Calculated properties

Calculations on TiInO3 (R3c) with PBEsol yield a volume of 11.4 Å³ per atom.